DFT results

| Formula | Symmetry | Functional | Remark | Result |
|---|---|---|---|---|
| cubic Ba2TlSbO6 | Fm-3m | DFT-HSE06 | - | calculated minimum direct band gap 1.12 eV; calculated E_g^SOC 1.10 eV; calculated lowest direct bandgap including spin-orbit interaction 1.10 eV |
| orthorhombic ScRbCs2Br6 | Pmmn | DFT-HSE06 | - | calculated minimum direct band gap 4.72 eV; calculated E_g^SOC 4.64 eV |
| monoclinic ScKSiSe4 | P21/m | r2SCAN+rVV10 | - | calculated minimum direct band gap 1.76 eV |
| TlBiNiCl6 | P312 | DFT-HSE06 | - | calculated minimum direct band gap 3.69 eV; calculated E_g^SOC 3.46 eV |
| monoclinic TiCrCsF6 | C2 | DFT-HSE06 | - | calculated minimum direct band gap 2.97 eV |
| orthorhombic ZrK2TeS2 | Cmcm | r2SCAN+rVV10 | - | calculated minimum direct band gap 1.26 eV; calculated E_g^SOC 1.22 eV |
| orthorhombic FrSrB3H12 | P21212 | DFT-HSE06 | - | calculated minimum direct band gap 7.03 eV; calculated E_g^SOC 7.01 eV; calculated lowest direct bandgap including spin-orbit interaction 7.01 eV |
| rhombohedral InYTl2Cl6 | R3 | r2SCAN+rVV10 | - | calculated minimum direct band gap 2.98 eV; calculated E_g^SOC 2.75 eV |
| orthorhombic Ta2InF11 | Ibam | DFT-HSE06 | - | calculated minimum direct band gap 4.04 eV; calculated E_g^SOC 3.91 eV; calculated lowest direct bandgap including spin-orbit interaction 3.92 eV |
| trigonal ErPbTlCl6 | P-31c | r2SCAN+rVV10 | 4f levels left out | calculated minimum direct band gap 4.41 eV |
| tetragonal HfPbLi2F8 | I-4 | DFT-r2SCAN | - | calculated minimum direct band gap 6.39 eV; calculated E_g^SOC 5.55 eV |
| trigonal RbSnS2O8 | P-3 | DFT-HSE06 | - | calculated minimum direct band gap 4.16 eV; calculated E_g^SOC 1.21 eV |